Computed values

compound; symmetry; case; functional; remark; result; expt.
Cu3TaTe3Se; R3m; +1.2% biaxial strain in the (10-10) plane; PET-OMat-S+D3(BJ) (machine-learned potential); -; cell volume per atom 24.2 Å³/atom; -
Au2SrSnO4; P-3m1; +3.6% biaxial strain in the (10-10) plane, other dimensions held; DFT (LDA); -; "average nearest-neighbour interatomic distance 2.073 angstrom; shortest Sr–neighbor distance in the first coordination shell 2.464 angstrom; maximum first-shell bond length around strontium 2.476 angstrom"; -
BeCu3O4; Cm; -; MACE-MPA-0 (machine-learned potential); -; lowest zone-center optical phonon frequency (negative if imaginary) 59.86 cm-1; -
ordered In0.2Al0.8N; R-3m; -; AM05; -; ΔHf -1.02 eV per atom; -
CaB6; Pm-3m; +2.4% biaxial strain in the (110) plane; DFT-PBE; -; "crystal density 2.369 g/cm³; average nearest-neighbour interatomic distance 1.884 angstrom; shortest B–neighbor distance in the first coordination shell 1.682 angstrom; maximum first-shell bond length around boron 1.769 angstrom; εzz (z normal to the (110) plane) -1.692 %"; unstrained CaB6 (Pm-3m): density = 2.45 g/cm³
YGaAlN3; Cm; -; DFT-PBEsol; -; effective mass of electrons 0.62 m_0; -
stannite copper cadmium tin sulfide; -; +2.4% biaxial strain in the (001) plane; DFT-r2SCAN; -; "energy relative to the unstrained structure 5.227 meV/atom; avg. in-plane stress (+ = tension) 1.689 GPa"; -
LaLuAl2O6; I-42m; -; DFT-PBEsol; doubtful; average distance from the Lu site to its 8 nearest neighbors 2.449 angstrom; -
GeSi7; R3; +2.4% biaxial strain in the (0001) plane, other dimensions held; optB88-vdW; -; DOS within ~0.2 eV of EF 0.086 states/eV per atom; -
RbKMn2F10; Pmc21; -; PBE+U; -; largest local spin magnetic moment μ_spin 2.960 μB; -
Ti2Mo2C3; R3m; +2% biaxial strain in the (0001) plane; DFT-PBE; -; "DOS within ~0.2 eV of EF 0.579 states/eV per atom; energy relative to the unstrained structure 14.57 meV/atom; avg. in-plane stress (+ = tension) 9.622 GPa"; -
BaNi2As4; Fddd; -; DFT-PBE; -; cell volume per atom 21.5 Å³/atom; -
InAlNSb; R3m; -; DFT-PBE; -; "cell length a 3.944 angstrom; c lattice constant 19.84 angstrom; crystal density 5.173 g/cm³; average nearest-neighbour interatomic distance 2.175 angstrom"; -
dicalcium germanide; P63/mmc; at 2 GPa; DFT (LDA); -; DOS within ~0.2 eV of EF 0.090 states/eV per atom; -
ruthenium ditelluride; Pa-3; -; HSE03; -; theoretical smallest direct gap 0.853 eV; -
ordered Ge0.25Sn0.375Si0.375; R3m; at 1.5 GPa; MACE-MPA-0 (machine-learned potential); -; cell volume per atom 25.7 Å³/atom; -
ZrSnSe4; P2/m; -; rev-vdW-DF2; -; average distance from the Zr site to its 6 nearest neighbors 2.710 angstrom; -
Au3Ge; Fm-3m; on the lattice of Au3Cd; DFT-r2SCAN; -; "DOS within ~0.2 eV of EF 0.190 states/eV per atom; avg. Fermi velocity vF 11.73 10⁵ m/s"; -
AuAgTe4; P2/c; -4.5% biaxial strain in the (100) plane; DFT-PBEsol; -; "maximum first-shell bond length around silver 2.842 angstrom; εzz (z normal to the (100) plane) 1.769 %"; -
cubic cesium lead fluoride; Pm-3m; -; DFT-PBE; without LO-TO splitting; maximum zone-center phonon frequency (no LO-TO splitting) 129 cm-1; -
ordered ZrS1.5Te0.5; P3m1; -; r²SCAN+rVV10; -; "crystal density 4.552 g/cm³; average nearest-neighbour interatomic distance 2.639 angstrom; cell length a 3.647 angstrom; c lattice constant 12.87 angstrom; average distance from the Zr site to its 6 nearest neighbors 2.672 angstrom"; -
Pb2SbVO6; Amm2; +2% uniaxial strain along [010], other dimensions held; DFT-PBEsol; -; net magnetization 0.14 Bohr magnetons per atom; -
copper(II) selenide; -; isolated sheet; DFT-PBE; -; workfunction 5.67 eV; -
InB3P4; R3m; -; DFT-PBE; -; cell volume per atom 15.2 Å³/atom; -
In2GaAlN4; I-4; -; DFT-PBE; -; cell volume per atom 13.4 Å³/atom; -
ordered CdS0.5Se0.5; P3m1; +1.5% biaxial strain in the (0001) plane; PBE+D4; -; cell volume per atom 27.4 Å³/atom; -
HfNbO4; R-3m; -2% biaxial strain in the (0001) plane; DFT-PBEsol; -; cell volume per atom 10.2 Å³/atom; -
AsAlO3; R3m; at 4.5 GPa; HSE06@PBE; -; theoretical electronic band gap 5.35 eV; -
MnCo7; P4/mmm; +2% biaxial strain in the (110) plane, other dimensions held; DFT-PBE; -; net magnetization 1.95 Bohr magnetons per atom; -
ordered In0.25Al0.75N; Pm; -; MACE-MPA-0 (machine-learned potential); -; cell volume per atom 11.9 Å³/atom; -
In7AlN6Sb2; Pm; -; BLYP; -; DOS within ~0.4 eV of EF 0.158 states/eV per atom; -
TiSiC2; P63mc; +1.6% biaxial strain in the (11-20) plane; DFT-HSE06; -; theoretical smallest direct gap 2.009 eV; -